Compound	Theory	Remark	Reaction energy (each species adsorbed separately) [eV]
surface dissociation step SiHCH3* + * → SiCH3* + H* on Ni/Si-terminated NiSi(111)	optB88-vdW//rev-vdW-DF2	not checked against measurements	-0.80